Simulation summary

When an O atom (bonded to 1 In, 2 Ga and 1 Zn at 1.94 to 2.10 Å) (the higher in coupling of 2 such) in amorphous oxide with a metal composition of In:Ga:Zn = 1:2:1 (non-defective cell, melt-quench realization 8) is calculated with HSE06 on r²SCAN geometries (remark: such values missed their lab check; a learned potential made the glass; the sign means little, as η is near 1), the ¹⁷O quadrupole coupling C_Q (eQV_zz/h) is -2.04 MHz.

When the (Sc<sub>Si</sub> + Al<sub>Si</sub>) complex in 4H-SiC (4H polytype, charge -1, spin 1/2, on the hexagonal site of Si and the quasi-cubic site of Si, about Cs symmetry, nucleus: Si with 4 C at 1.85 to 1.91 Å, 3.36 Å from the atom with the most spin, mean of 2 alike) is calculated with r²SCAN on HSE06 geometries (remark: the isotropic part lacks core polarization), the isotropic HFCC of ²⁹Si is 1.73 MHz and the anisotropic HF interaction constant b for ²⁹Si (defined by A∥ = a + 2b) is -0.39 MHz.

We ran binary-encounter-Bethe (BEB) theory on G0W0 levels//ωB97X-D3(BJ) on gaseous Ta(SH)3 (name: tris(sulfanyl)tantalum) (remark: not checked against measurements; a ground state's spin is unsure) and found that its maximum total ionisation cross section by electron impact is 18.4 Å² and its electron impact energy at maximum σ<sub>ion</sub> is 60 eV.

We ran rev-vdW-DF2 on the band of the skeletal bend at Mo bonded to Cl and three O (mixed with the skeletal bend at Ga bonded to three As and O; one mode per cell) at the reacting site after the step O-H* + MoO2Cl2 → O-MoO2Cl* + HCl on GaAs(110) with 1 ML OH atop surface Ga and 1 ML H atop surface As (one per site) (computational cell 1.4 nm² in area) (remark: not checked against measurements; the product may have lower forms) and found that its absolute IR intensity A per cell (E-field perpendicular to the surface) is 1.3 km/mol.

When Ga vacancy near the pseudomorphic Al<sub>0.25</sub>Ga<sub>0.75</sub>N/GaN(0001) interface (4.2 Å from interface 1 toward the Al<sub>0.25</sub>Ga<sub>0.75</sub>N interior, Ga-face ((0001)) GaN abutting Al<sub>0.25</sub>Ga<sub>0.75</sub>N, 4 N neighbour shell) is calculated with HSE06 (remark: one site in one model; the defect moves or rebonds away from this site), the total spin magnetisation in charge state +2 is 1 Bohr magnetons, the smallest N-N interatomic distance across the vacant site (charge state +2) is 1.43 Å and the max. Hirshfeld spin per atom (N, q = +2) is 0.59 Bohr magnetons.

When SiH<sub>3</sub>CH<sub>3</sub>* dissociation to SiH<sub>2</sub>CH<sub>3</sub>* + H* on the (111) face of Si-terminated NiSi<sub>2</sub> carrying 5.2 CH<sub>3</sub> per nm² (slab area 1.15 × 10⁻¹⁴ cm² per cell) is calculated with r²SCAN+rVV10//rev-vdW-DF2 (remark: the same calculation in rev-vdW-DF2 missed its lab check on clean surfaces' barriers), the E<sub>TS</sub> − E<sub>IS</sub>, with the adsorbed reactant as initial state is 0.81 eV, the E<sub>a</sub>,rev (from separately adsorbed products) is 1.49 eV, the E<sub>a</sub>,app (from the gas-phase reactant) is 0.52 eV and the change in apparent activation energy relative to the clean surface, both measured from the gas phase is 0.12 eV.

When a Zn atom (bonded to 4 O; 3.16 Å from the defect) at an O vacancy holding one H (charge +1; as H on metal; the missing O was bonded to 1 Ga and 3 Zn; nearest metals Zn at 1.8 Å, Zn at 1.8 Å, Zn at 2.2 Å, Ga at 2.7 Å and Zn at 3.3 Å) in amorphous oxide with a metal composition of In:Ga:Zn = 1:1:2 is calculated with LAK on r²SCAN geometries (remark: such values missed their lab check; a learned potential made the glass), the ⁶⁷Zn quadrupole coupling constant (C_Q) is 21.8 MHz.

We ran PBEsol on tetragonal P42/nmc Hf<sub>0.75</sub>Zr<sub>0.25</sub>O<sub>2</sub> with Si substituting 3.12% of the cations (unstressed, disorder represented by a single Hf<sub>23</sub>Zr<sub>8</sub>SiO<sub>64</sub> quasirandom cell) (remark: the same calculation in r2SCAN+rVV10 missed its lab check; functionals disagree widely) and found that its mean static dielectric constant at fixed strain is 64.4, its lowest principal static κ at fixed strain is 20.2, its intermediate principal static κ at fixed strain is 85.6 and its highest principal component of the static clamped-strain permittivity is 87.3.

When the reaction O-SiHMe2* + H2O → O-SiMe2(OH)* + H2 (co-reactant's ligand exchange; following O-H* + SiH2Me2 → O-SiHMe2* + H2; the grafted Si is bonded to one O of the surface) on α-cristobalite SiO<sub>2</sub>(101) with a single-silanol surface concentration of 4.9 × 10¹⁴ cm⁻² (simulation box cross-sectional area: 1.63 nm2) is calculated with transition-state theory on HSE06-D3(BJ)//r²SCAN+rVV10 with a CCSD(T) cluster correction (remark: r2SCAN+rVV10 missed its lab check on barriers), the base-10 logarithm of the forward reaction rate (s⁻¹ per vacant site) for the gaseous reactant at 1 Torr and 100 °C is -14.2, the base-10 logarithm of the forward reaction rate (s⁻¹ per vacant site) for the gaseous reactant at 1 Torr and 200 °C is -11.3, the base-10 logarithm of the forward reaction rate (s⁻¹ per vacant site) for the gaseous reactant at 1 Torr and 300 °C is -9.3, the base-10 logarithm of the forward reaction rate (s⁻¹ per vacant site) for the gaseous reactant at 1 Torr and 400 °C is -8.0, the log10 of the rate constant (s⁻¹) for reaction from the adsorbed state at 100 °C is -11.7 and the log10 of the rate constant (s⁻¹) for reaction from the adsorbed state at 200 °C is -7.2.

When the reaction Zr(cyclo[C(CH2)CHCHCHCH])* → Zr* + cyclo[C(CH2)CHCHCHCH]* on Si-terminated ZrSi2(021) (axes c < a < b) is calculated with optB88-vdW//rev-vdW-DF2 (remark: this method puts whole depositions too far uphill), the reaction energy for separately adsorbed reactants and products is 1.56 eV.

We ran B3LYP-D4/C-PCM on the second transition state in the aqueous cleavage of the Si-O bond of Si(NH2)2(OH)-OSiH3 (a cluster model of silicon oxynitride) by HF with HCl (3 further explicit waters, etchant at 1 mol/L, its parts already together, associative path; at this point: H transfer) and found that its Si(central)–O(leaving) bond length is 1.654 Å and its magnitude of the imaginary vibrational frequency is 423 cm⁻¹.

When thermal ALD of RhAl on Al/Rh-terminated RhAl(110) from Rh(C2H4)2Cp, then Al(N(CH3)2)3, then H2 (doses: 10 Pa for 2 s then 100 Pa for 10 s then 100 Pa for 10 s, with 5 s purges) is calculated with a mean-field microkinetic model on r²SCAN+rVV10//rev-vdW-DF2 (worse than guessing on published processes) (remark: this model missed its lab check; the model has no sink for the precursor's carbon, so any that stays limits growth; no growth of RhAl, with solid AlN favoured; that may be false, as this functional puts deposition too far uphill; not yet steady), the net growth per cycle (GPC) of Al at 200 °C is 0.37 atoms/nm² and the net growth per cycle (GPC) of Rh at 200 °C is 0.0083 atoms/nm².

We ran r²SCAN on the (H<sub>i</sub> + N<sub>P</sub>) complex in cubic InP (space group F-43m) (charge +1, C3v symmetry, local vibrational mode: the highest of 4, mainly a stretch of N-H) and found that its fraction of the mode's kinetic energy localized on the defect's H atom is 0.94, its fraction of the mode's kinetic energy localized on the defect's N atom is 0.06 and its vibration angle of the defect's H atom from a ⟨111⟩ direction is 0 degrees.

We ran ωB97M-V/SMD//B3LYP-D4 with no outer waters on the aqueous conversion of [VF2(OH)2(H2O)2]⁻ (distorted octahedral, triplet) to [VF2(OH)2(H2O)]⁻ (trigonal bipyramidal, triplet) (H₂O(l) used to balance the equation) (remark: not checked against measurements) and found that its ΔG°(25 °C) is -9.9 kJ/mol.

We ran DD-PBE0 on HSE06 geometries on the (Ti<sub>Mg</sub> + Li<sub>Mg</sub>) complex in rock salt MgO (charge 0, spin 1/2, about Cs symmetry, nucleus: Ti with 6 O at 1.97 to 2.13 Å, part of the defect and with the most spin) (remark: transition-metal guests' couplings missed their lab check; the orbital term is left out, and may be large) and found that its dipolar hyperfine constant T for ⁴⁷Ti (A∥ = a<sub>iso</sub> + 2T) is 18.0 MHz.

When the reaction O-Si(SiCl3)Cl2* + H2O → O-Si(SiCl3)Cl(OH)* + HCl (co-reactant's ligand exchange; following O-H* + Si2Cl6 → O-Si(SiCl3)Cl2* + HCl; the grafted Si is bonded to one O and two OH of the surface; SiCl3 = trichlorosilyl) on (0001) surface of α-Al<sub>2</sub>O<sub>3</sub>, hydroxylated with 15.3 bridging OH per nm² (simulation box cross-sectional area: 1.37 nm2) is calculated with rev-vdW-DF2//r²SCAN+rVV10 (remark: r2SCAN+rVV10 missed its lab check on barriers; the saddle may be that of another motion), the reaction barrier with respect to the adsorbed initial state is 0.49 eV, the saddle-point energy relative to the reactant asymptote is -0.25 eV, the reverse barrier from an intermediate is 0.51 eV and the overall barrier for reaction and desorption, taken as the largest uphill energy difference from any earlier to any later state is 0.72 eV.

When Eu-doped monoclinic Hf<sub>0.5</sub>Zr<sub>0.5</sub>O<sub>2</sub> (P21/c) with Eu on 6.25% of cation sites and charge-compensating vacancies on 1.56% of O sites (unstressed, disorder represented by a single Hf<sub>15</sub>Zr<sub>15</sub>Eu<sub>2</sub>O<sub>63</sub> quasirandom cell) is calculated with LDA (remark: not checked against measurements), the energy relative to the polar orthorhombic Pca2_1 phase is -27.0 meV per formula unit.

When Cu(CH<sub>3</sub>NC(CH<sub>3</sub>)NCH<sub>2</sub>)* → Cu* + CH<sub>3</sub>NC(CH<sub>3</sub>)NCH<sub>2</sub>* on Cu(111) is calculated with optB88-vdW//rev-vdW-DF2 (remark: this method puts whole depositions too far uphill), the reaction energy for separately adsorbed reactants and products is 0.06 eV.

We ran r²SCAN on the recoil ejection of O from the surface of hydroxylated monoclinic HfO<sub>2</sub>(-111) with 2.3 terminal OH and 2.3 bridging OH per nm² (O knocked outward at 0° to the surface normal, starting 1.75 Å below the highest atom, 3 O-Hf bonds to the substrate, 1.31 nm² supercell at 0 K) and found that its mean O–Hf anchoring bond length, pre-kick is 2.14 Å, its q<sub>Bader</sub> of the kicked O (before the kick) is -1.31 e and its average Bader charge on the bonded Hf neighbours prior to recoil is 2.62 e.

When the band of the antisymmetric C-H stretch of CH3 bonded to N (2 modes per cell) at the reacting site after the step NMe2* → NMe* + CH3* (earlier: NMe2 is adsorbed alone) on pristine Mo(110) (computational cell 1.1 nm² in area) is calculated with r²SCAN+rVV10 (remark: such values missed their lab check in r2SCAN+rVV10; the product may have lower forms), the position of the band's lowest-lying mode in the harmonic approximation is 3043 cm⁻¹ and the harmonic wavenumber of the highest mode in the band is 3049 cm⁻¹.

When WS<sub>2</sub> (space group P6<sub>3</sub>/mmc) (2H phase, stretched in the [0001] direction, transverse and shear stresses relaxed) is calculated with r²SCAN+rVV10, the ΔV/V<sub>0</sub> at 12.5% tensile strain is 12.2 %.

When the etch step (*Ge)2(*GeH)GeCl + Cl(g) → (*Ge)2GeCl2 + *GeH• (Cl• breaking the Ge-Ge dimer bond) on germanium (100)-(2×1) with a single hydrogen on each dimer atom (periodic surface cell, 1.28 nm² in area) is calculated with HSE06-D3(BJ)//r²SCAN+rVV10 (remark: this method missed its lab check on barriers; a barrierless path may exist; a lower path may exist; its electronic state is in doubt; semilocal DFT tends to lower or remove radicals' barriers; the etchant has already bound at the start; the saddle may be that of another motion; without the halogen atom's spin-orbit coupling), the saddle-point energy relative to the separated reactants is -1.19 eV.

When B<sub>Ge</sub> in alpha-quartz GeO<sub>2</sub> (total spin moment of 1 μB in the 0 charge state and 0 μB in the -1 charge state) is calculated with HISS (remark: such values missed their lab check), the vertical photoluminescence energy for electron capture at charge 0 is 1.71 eV, the vertical absorption energy for exciting an electron from the defect at charge -1 to the conduction band is 5.70 eV, the vertical PL energy, valence band hole captured by the defect at q = -1 is 1.22 eV and the vertical optical ionization energy, hole to the valence band, initial charge state 0 is 5.20 eV.

We ran HISS on V_O with 2 La replacing 2 adjacent Hf near the a-HfO<sub>2</sub>/a-InGaZnO<sub>4</sub> interface (5.7 Å deep in a-HfO<sub>2</sub>, measured from interface 1) (remark: one site in one model; shallow levels aren't counted) and found that its stable defect charge at E<sub>F</sub> − E<sub>V</sub> = 0, with E<sub>V</sub> that of a-InGaZnO<sub>4</sub> is 2 e and its charge state of lowest formation energy at the conduction band minimum of amorphous InGaZnO<sub>4</sub> is 0.00 e.

When P on Si's site in ZrSiO4 (space group I41/amd) (charge -2, spin 1/2, about C1 symmetry, nucleus: Si with 4 O at 1.66 to 1.74 Å and 1 P at 2.45 Å, 2.45 Å from the atom with the most spin) is calculated with r²SCAN on HSE06 geometries (remark: this charge is never the stable one), the site spin magnetisation (Voronoi-cell integration) is 0.034 electrons.

We ran r²SCAN molecular dynamics on one impact of a neutral 5 eV Cl atom on free-standing single-layer hexagonal BN (incident along the normal, on a line that passes 0.71 Å from B at the top and 0.73 Å from N at the top, slab at 0 K) (remark: one trajectory, not a mean) and found that its max. Cl depth relative to the highest host atom (positive below, negative above) is -1.44 Å, its minimum projectile–B separation during the impact is 1.66 Å, its minimum projectile–N separation during the impact is 1.90 Å, its maximum B recoil energy in the slab is 0.62 eV and its maximum N recoil energy in the slab is 1.59 eV.

We ran r²SCAN on polar orthorhombic (Pca21) Hf0.5Zr0.5O2 with Al on 6.25% of the cation sites and Cl on 3.12% of the anion sites (stress-free, one quasi-random Hf15Zr15Al2O62Cl2 cell) and found that its mean static dielectric constant at fixed strain is 24.8, its clamped static relative permittivity along a (long axis) is 19.3, its static relative permittivity ε<sub>r</sub> along the b axis at constant strain is 26.7 and its static dielectric constant parallel to the polarization axis c at constant strain is 28.4.

When a surface F atom (bonded to Zn, and to Ti of the adsorbate; level with the adsorbate-free surface's top heavy atom) beside reacted TiCl4 (split into Cl3Ti (on F, O and Zn) and Cl (on Zn)) on fluorinated wurtzite ZnO(10-10) with 11.9 F per nm² (areal coverage of 0.75 per square nanometer) is calculated with r²SCAN ΔSCF on r²SCAN+rVV10 geometries (remark: its lab check passed, but had no case like this; the surface is metastable, as it has a lower form; other products may be lower), the binding energy E<sub>b</sub> of the fluorine 1s level with respect to the vacuum level of the surface without adsorbates (calibrated to one measured line) is 692.11 eV.

When an O vacancy with 2 N in place of 2 O beside it near the interface of orthorhombic Hf0.5Zr0.5O2(100) on amorphous Al2O3 (0.0 Å into the amorphous Al2O3 from interface 1) is calculated with HSE06 (remark: one site in one model; involves a charge at which two N have bonded as N2 or its anion; this method missed its lab check), the isotropic HFCC (14N) of the atom with the largest spin population, charge state +3 is 20.0 MHz.

We ran r²SCAN+rVV10 on a Si atom (in H3NSi3; bonded to H, N and Si, and to 3 Ta of the surface; one of 2 alike) of reacted trisilylamine (split into H3NSi3 (on Ta) and 6 × H (on Ta)) on bare Ta(110) surface (areal coverage of 0.81 per square nanometer) (remark: other products may be lower) and found that its length of the Si–H bond is 1.49 Å, its length of the Si–N bond is 1.89 Å, its Si–Si bond length is 2.50 Å, its d<sub>min</sub>(Si_ads–Ta_surf) is 2.61 Å, its longest adsorbate–surface Si–Ta bond is 2.72 Å and its height along the surface normal, measured from the adsorbate-free slab's topmost heavy atom is 2.1 Å.

When H transfer to the surface (SiHCl<sub>3</sub>* → SiCl<sub>3</sub>* + H*) on the Si-terminated (112) slab of tetragonal WSi<sub>2</sub> with a preadsorbed F layer of 14.5 atoms nm⁻² (slab area 1.24 × 10⁻¹⁴ cm² per cell) is calculated with harmonic transition-state theory on rev-vdW-DF2 (remark: this method missed its lab check on clean surfaces' barriers; the surface itself rearranges; the layer rearranges into a lower form than its reference; the layer has a lower arrangement that the search missed; counts from the reactant's rearranged layer; may include a further rebuilding of the surface; the barrier may be too low, as DFT didn't follow the whole path; may be too fast, as any rise to the separated fragments isn't counted), the log10(k<sub>f</sub>/s⁻¹) at 200 °C is -4.9, the log10(k<sub>f</sub>/s⁻¹) at 300 °C is -1.8 and the log10(k<sub>f</sub>/s⁻¹) at 400 °C is 0.4.

When the reaction WCl5 → WCl4* + Cl* (dissociative adsorption) on pristine Pd(111) surface (slab model with a 1.05 nm² lateral cell) is calculated with rev-vdW-DF2//r²SCAN+rVV10 (remark: r2SCAN+rVV10 missed its lab check on barriers; its electronic state is in doubt), the energy barrier measured from the adsorbed state is 0.12 eV, the ΔE<sub>TS</sub> with reactants at infinite separation as reference is -2.91 eV and the energy barrier of the reverse step is 0.04 eV.